Calculated properties

C2H4 on the θ-CuAl2(101) surface terminated by Al and Cu by detailed balance with unit sticking on rev-vdW-DF2 (remark: this method missed its lab check on binding energies) → log10(kd/s⁻¹) for desorption at 200 °C 11.4, log10(kd/s⁻¹) for desorption at 300 °C 12.2, log10(kd/s⁻¹) for desorption at 400 °C 12.8
hexagonal WSe2 (No. 194), 2H polytype, in tension along [10-10], other stresses relaxed by r²SCAN+rVV10 (remark: this method missed its lab check) → ideal tensile strength σ_ideal at the first Cauchy stress maximum 24.2 GPa, ratio of theoretical strength to Young's modulus (σth/E) 0.126
clean (-111) surface of monoclinic ZrO2, ordered monolayer of the thiol C11H22S (R-SH → RS* + H*, R = undec-10-enyl, H* on a surface anion) by BEEF-vdW on rev-vdW-DF2 geometries (remark: not checked against measurements; a small difference, which magnifies errors; at one density or more, protons moved, so the layer isn't quite the equation's product) → grafting energy per additional molecule between grafting densities of 2.25 and 4.51 nm⁻² (negative = favourable) -0.7 eV
InGaZnO4 in the amorphous state, Zn atom (neighbours O at 1.91, 1.93 and 2.01 Å; nearest metal Zn at 2.90 Å; 2.15 Å from the defect) at an O vacancy with one H 3.5 Å away (charge 0; as H on metal; the missing O was bonded to 1 In, 1 Ga and 2 Zn; the metals nearest to the vacant site are Zn at 1.6 Å, Ga at 2.1 Å, Zn at 2.2 Å, Zn at 2.2 Å and Zn at 3.6 Å) by r²SCAN (remark: a learned potential made the glass; this form is never the stable one in HSE06) → s-like net spin within the atom's PAW radius 0.004 electrons, np↑ − np↓ within the atomic PAW sphere 0.009 electrons, net spin of d character in the atom's projector augmented-wave sphere 0.007 electrons
cubic WN (No. 221), In substituting for N (In_{N}), rich limits set by the pure elements or spontaneous vacancies, ignoring other compounds by r²SCAN (remark: not checked against measurements) → heat of solution of bulk indium at the W-rich limit 4.62 eV, heat of solution of bulk indium at the N-rich limit 5.57 eV
gas-phase dissociative ionization e⁻ + AlMe(NMe2)2 → Al(NMe2)2⁺ + CH3 + 2 e⁻ by CCSD(T)//ωB97X-D3(BJ) (remark: not checked against measurements) → thermochemical threshold at 0 K 9.87 eV
Ir (Fm-3m), randomly placed Cu atoms on Ir sites, 12.0 per 100 lattice sites by r²SCAN on PBEsol geometries → density of states at the Fermi level 0.89 states/(eV atom)
cubic Y2O3 (No. 206), Ir substituting for Y (Ir_{Y}), on the 8a site with 6 O neighbours at a mean 2.28 Å by HSE (remark: spin-orbit coupling matters here, and is left out; less sure for a partly filled d or f shell; the carriers may be the host's own; a charge may not be stable; the host's gap may be too narrow) → charge-state transition level (3-/4-) referenced to the VBM 5.22 eV, charge-state transition level (3-/4-) under the CBM 0.44 eV
a single Co adatom at a B step (with a triangular microfacet) of Ni(111) by transition-state theory on RPBE (remark: the same calculation in r2SCAN+rVV10 missed its lab check on barriers; the adatom is metastable, as it's lower once it enters or rearranges the surface) → step-edge diffusion hop rate per path along the lower side of the step at 25 °C 6.5e+06 s⁻¹, step-edge diffusion hop rate per path along the lower side of the step at 100 °C 8.3e+07 s⁻¹, step-edge diffusion hop rate per path along the lower side of the step at 250 °C 1.5e+09 s⁻¹, step-edge diffusion hop rate per path along the lower side of the step at 400 °C 7.6e+09 s⁻¹
threefold-coordinated Ga atom with one dangling bond and three N neighbours, near the interface between SiO2 and the polar faces of Al0.25Ga0.75N, 0.6 Å into the Al0.25Ga0.75N from interface 1, the metal face, (0001), of Al0.25Ga0.75N against SiO2, total charge 0, reaction: among the atoms of Ga• + HF, a step that breaks F-H and forms Al-F and O-H by r²SCAN+rVV10 (remark: one path at one site in one model; an end point may not be fully relaxed; the path dips below its end; not checked against measurements) → total-energy change from initial to final state -1.07 eV
reaction Al(EtCp)Cl* → Al(EtCp)* + Cl* on Al-terminated NiAl(100) by optB88-vdW//rev-vdW-DF2 (remark: this method puts whole depositions too far uphill; an adsorbate's ring lies on the surface, and has nearly left its metal) → ΔE_rxn (species adsorbed separately) -0.09 eV
bare Rh(111), band of the Mo-O stretch of O bonded to Mo (one mode per cell) at the reacting site after the step MoO2Cl* → MoO2* + Cl* (earlier: MoO2Cl2 dissociates at its bond to Cl), 1.0 nm² cell by rev-vdW-DF2 (remark: the product may have lower forms) → bond length averaged over the stretching bonds 1.707 Å
H elimination from cyclo[CH2CH2CH2CH2CH2]* to cyclo[CH2CH2CH2CH2CH]* + H* on HfSi(210) with Si termination (axes b < c < a) by r²SCAN+rVV10//rev-vdW-DF2 (remark: the same calculation in rev-vdW-DF2 missed its lab check) → activation energy (Ea) relative to the adsorbed reactant state 1.02 eV, apparent activation barrier, referenced to the gas-phase reactant 0.35 eV
Co substituting for Ni at the coincidence interface of NiAl(110) with Ta-terminated WC-type TaN(0001), one solute atom per 1.51 nm², matched at 13:20 surface cells, rotated by 16.1°, TaN strained by 1.5% and -0.6% by r²SCAN (remark: this method missed its lab check; an idealized interface, with no sites tried inside the TaN; the host has moments that may be an artifact; its electronic state is unsure; the conductor would break within itself first) → Rice-Wang change in work of separation per solute atom, solute on the TaN fracture surface (negative if embrittling) 0.90 eV, segregation-induced change in W_sep per unit area (solute staying on the TaN fracture surface) 0.10 J m⁻²
splitting of surface-bound CH2CHCH2 into adsorbed CH2CCH2 and one hydrogen adatom on the silicon-terminated (111) face of NiSi2 precovered with 15.6 nickel atoms per square nanometer, 1.15 nm² cell by rev-vdW-DF2 (remark: not checked against measurements) → ΔE_rxn (species adsorbed separately) 0.89 eV
an O vacancy near the interface of SiO2 on the polar faces of 4H-SiC, 3.1 Å into the amorphous SiO2 from interface 1, the Si face, (0001), of 4H-SiC against SiO2, total charge 0, reaction: Si-Si + a free H atom → Si• + H-Si, or a bridge of H by HSE06 + transition-state theory with a kT/h prefactor (remark: one path at one site in one model; not checked against measurements) → log10 kr (s⁻¹, ZPE-corrected, T = 125 °C) -12.0, log10 kr (s⁻¹, ZPE-corrected, T = 400 °C) -1.6
the gas-phase dissociative ionization e⁻ + S(NHMe)(NEtMe) → S(NEtMe) + NHMe⁺ (rearranged) + 2 e⁻ by CCSD(T)//ωB97X-D3(BJ) (remark: not checked against measurements) → thermochemical threshold at 0 K 8.22 eV
Zn_Ni substitutional defect in amorphous Ni50Ta50, mean over sites by r²SCAN (remark: not checked against measurements; a learned potential made the glass; only 2 sites gave a value; sites were chosen for an easy hop of the host's atom) → binding energy to a neighboring Ni vacancy (positive = attractive) -0.10 eV, activation barrier for a jump into an adjacent vacant Ni site 1.46 eV
wurtzite Zn0.67Mg0.33O:Ti with 4.17% cation-site substitution and 4.17% of cation sites vacant for charge compensation, stress-free, one quasi-random Zn28Mg16Ti2O48 cell, single domain by LDA (remark: not checked against measurements) → elastic constant C11 190 GPa, elastic constant C12 118 GPa, elastic constant C13 100 GPa, elastic constant C33 126 GPa, elastic constant C44 43 GPa
hydroxylated SnO2(110) surface of rutile carrying 4.7 terminal plus 4.7 bridging OH per nm², Sn atom (in C2H8NOSn; bonded to O and N, and to 3 O of the surface) of the adsorbed product of the step (O)2Sn(NMe2)2* + H2O → (O)2Sn(NMe2)(OH)* + HNMe2 (earlier: Sn(NMe2)4 binds at O-H and loses NMe2 as HNMe2, then the grafted group loses NMe2 as HNMe2 to another O-H), coverage 0.78 per nm² by PBEsol ΔSCF on r²SCAN+rVV10 geometries (remark: not checked against measurements; one NMe2 had taken a further hydrogen beforehand, which the equation doesn't show; the product may have lower forms) → core-level Sn 3d5/2 binding-energy shift relative to Sn bonded to 4 N in gaseous Sn(NMe2)4 0.85 eV
single Zn atom adsorbed at an A-type, square-microfaceted step of Re(0001) by transition-state theory on r²SCAN+rVV10 (remark: this method missed its lab check on barriers; only a scale, as the barrier is under 3 kT) → Γ_hop per path on the terrace at 250 °C 1.2e+11 s⁻¹, Γ_hop per path on the terrace at 400 °C 2.3e+11 s⁻¹
amorphous In-Ga-Zn-O (In:Ga:Zn = 1:1:4), O atom (bonded to 4 Zn; 2.66 Å from the defect) at interstitial H (charge -1; as H on metal; nearest metals In at 1.8 Å, In at 2.1 Å, Zn at 2.2 Å, Zn at 2.4 Å and Zn at 3.2 Å) by LAK on r²SCAN geometries (remark: such values missed their lab check; a learned potential made the glass; usually not the lowest form at this charge) → NQCC C_Q for ¹⁷O 1.53 MHz
tetragonal HfSiO4 (No. 141), antisite Si on the Hf sublattice next to Y substituting for Hf (Si_{Hf}–Y_{Hf}), charge -2, spin 1/2, about C1 symmetry, nucleus: Y with 8 O at 2.18 to 2.39 Å, part of the defect, 3.2 Å from the atom with the most spin by r²SCAN on HSE06 geometries → site spin magnetisation (Voronoi-cell integration) 0.000 electrons
one additional Cl atom incorporated in an amorphous Ta50N32O18 matrix, mean over cells by r²SCAN on a learned potential's geometries (remark: a learned potential made the glass; too high, as those sites weren't relaxed in DFT) → median ΔE_site of the other sites above the global-minimum site 4.88 eV
tetragonal (P42/nmc) Hf0.5Zr0.5O2 co-doped with Al on 6.25% and Ti on 3.12% of the cation sites, with compensating vacancies on 1.56% of the O sites, stress-free, one quasi-random Zr15Hf14Al2TiO63 cell by r²SCAN+rVV10 (remark: the tetragonal cell is distorted, and is tetragonal only on average) → Ti effective coordination number 5.3, mean bond length around Ti 1.931 Å, O effective coordination number 3.2, mean bond length around O 2.100 Å
Pd atom dissolved interstitially in amorphous Ni50Zr50, relaxed from the largest voids, mean over sites by r²SCAN (remark: not checked against measurements; a learned potential made the glass) → incorporation energy with respect to bulk Pd -0.80 eV, E_sol(TS) of the lowest-barrier hop, ref. bulk Pd 0.20 eV
the reaction WF6* + H* → WF5* + HF* on Si-terminated tetragonal WSi2(112) precovered with 7.2 H per nm², 1.24 nm² cell by RPBE//rev-vdW-DF2 (remark: the layer rearranges into a higher form than its reference, and a lower one may exist; only an estimate, as no saddle converged; the clean surface's value is doubtful; it binds differently on the clean surface) → transition-state energy relative to that on the clean surface, both referenced to the gas phase 0.94 eV
atomic S on the Si-terminated TaSi2(10-12) surface, 1.0 S atoms/nm², most stable site by RPBE on rescaled rev-vdW-DF2 geometries (remark: the same calculation in rev-vdW-DF2 missed its lab check on pure metals) → energy change on adsorbing one sulfur atom from gaseous H2S, leaving H2 in the gas phase (negative if energy is released) -1.70 eV
orthorhombic PdSi (No. 62), suspended (100)-oriented film, 1.12 nm in thickness,, 16 atomic layers, both faces Si-terminated and cut 0.97 Å above the next Pd layer, 300 K, current along [001] by RPBE on rescaled r²SCAN geometries (remark: not checked against measurements) → ballistic conductance per unit width 5.23 G₀/nm, ballistic electrical conductance divided by cross-section area 0.359 ×10¹⁵ S/m², per-area ballistic conductance ratio (G/A)/(G/A)_bulk 0.812, conductivity ratio σ/σ_bulk assuming equal, constant relaxation times 0.410
a regular Si-Si bond with added H near the interface of SiO2 on relaxed Si0.25Ge0.75(001), 0.7 Å into the Si0.25Ge0.75 from interface 2 by HSE (remark: one site in one model; shallow levels aren't counted; the passivant doesn't stay bonded at the defect; the defect moves or rebonds away from this site; its rebonding leaves an atom further out short of a bond) → stable charge state q at EF = EV (Si0.25Ge0.75) 1 e, most stable defect charge when the Fermi energy is at the bottom of the Si0.25Ge0.75 conduction band -1 e
fluorinated α-Al2O3(0001) with 15.3×10¹⁴ F/cm², ligand transfer F* + AlH(CH3)2 → H* + AlF(CH3)2, which hands H to a top Al atom (originally bonded to 3 O and 3 F), 1.37 nm² cell by rev-vdW-DF2//r²SCAN+rVV10 (remark: r2SCAN+rVV10 missed its lab check on barriers; a lower path may exist) → activation barrier relative to the adsorbed state 1.65 eV, TS energy relative to separated reactants 1.33 eV, reverse barrier from an intermediate 1.58 eV, max_(i<j) (Ej − Ei) along the reaction path, including desorption 1.65 eV
In-Ga-O in the amorphous phase (In:Ga at. ratio 3:1), O atom (of a hydroxyl; neighbours In at 2.25 Å (which has 6 O), In at 2.25 Å (6 O), In at 2.63 Å (6 O); H at 0.972 Å; 0.97 Å from the defect) at interstitial H (charge +1; as a hydroxyl; nearest metals Ga at 2.5 Å, In at 2.5 Å, In at 2.6 Å, In at 2.6 Å and In at 3.1 Å) by LAK on r²SCAN geometries (remark: such values missed their lab check; a learned potential made the glass) → NQCC C_Q for ¹⁷O -6.14 MHz, ηQ 0.36